DFT results

1. Mo (bcc) grain boundary (Σ3, twist, (110) plane) with Nb solute, one solute atom per 0.84 nm²: r2SCAN (remark: not checked against measurements) free-surface segregation energy from a substitutional site in bulk Mo (negative if bound) (solute at its most stable site on either fracture surface) -0.18 eV